Calculated properties

| crystal | symmetry | functional | enthalpy of mixing ΔH_mix from the P2 end members HfTiCl₈ and HfTiBr₈ [meV per atom] |
|---|---|---|---|
| HfTiBrCl7 | P1 | PBE+D3(BJ) | 4.029 |